First-principles data

crystal, case, theory, remark, result
Hf(NH2)Cp2 adsorbed on Hf/N-terminated HfN(100), -, RPBE//rev-vdW-DF2, the same calculation in rev-vdW-DF2 missed its lab check, "E_form using solid Hf and CH₄, NH₃ and H₂ gases as references 11.11 eV"
near-interface interstitial H atom in the pseudomorphic Al₀.₂₅Ga₀.₇₅N-on-GaN(0001) stack, "5.3 Å into the GaN from interface 1, the Ga face, (0001), of GaN against Al0.25Ga0.75N, bonded to 1 N at charge +1, bonded to 3 Ga at charge -1, Fermi level at the VBM of GaN, against H2 molecules", HISS, one site in one model; its depth differs with its charge; not checked against measurements, E_form(q = +1) -1.16 eV
H_i point defect near the interface of a-La₂O₃ on a-SiO₂, "z = 1.8 Å into a-La₂O₃ (z = 0 at interface 2), nearest bonded atoms 1 O at q = +1 and 3 La at q = -1, ε_F = ε_VBM of a-La₂O₃, μ set by molecular H₂", HISS, one site in one model; not checked against measurements, E_form(q = -1) 3.39 eV
CH adsorbed on Al/Co-terminated CoAl(110) precovered with 4.4 CO per nm², 0.91 nm² cell, r²SCAN+rVV10//rev-vdW-DF2, the same calculation in rev-vdW-DF2 missed its lab check on clean surfaces; the slab's lower magnetic state isn't used, energy of formation from CH₄(g) and H₂(g) 1.07 eV; ΔΔE_ads vs. clean surface (positive = weaker binding) 0.18 eV
SiH₂OC(CH₃)(CHC(CH₃)(O))(ads) on Ru(101̄1), -, optB88-vdW//rev-vdW-DF2, "the same calculation in rev-vdW-DF2 missed its lab check; some starts fell apart, so it may be short-lived", "formation energy relative to CH₄(g), H₂O(g), SiH₄(g) and H₂(g) 1.54 eV"
Mo(PhEt) adsorbed on Mo(321) precovered with 13.2 O per nm², "1.67 nm² cell, PhEt: ethylbenzene", optB88-vdW//rev-vdW-DF2, the same calculation in rev-vdW-DF2 missed its lab check on clean surfaces; the layer has a lower arrangement that the search missed, formation energy referenced to solid Mo and gas-phase CH₄ and H₂ 5.42 eV
platinum complex Pt(cyclo-C(CH₂)CHCHCHCH)(CH₃)₃ adsorbed on the (111) face of Pt, -, optB88-vdW//rev-vdW-DF2, "the same calculation in rev-vdW-DF2 missed its lab check; an adsorbate's ring lies on the surface, and has nearly left its metal", formation energy referenced to solid Pt and gas-phase CH₄ and H₂ 7.42 eV
interstitial H close to the interface of Al₂O₃ on the In-terminated (001) surface of InAs, "0.1 Å into the amorphous Al2O3 from interface 2, the lower cation-terminated (001) face of InAs against Al2O3, bonded to 1 O at charge +1, bonded to 1 O at charge -1, Fermi level at the VBM of InAs, against H2 molecules", DFT (r2SCAN), "one site in one model; includes a wider rearrangement of the stack; the H stays a proton, with its electrons on the stack's own atoms; an unsure charge correction; not checked against measurements", E_form(q = -1) -0.20 eV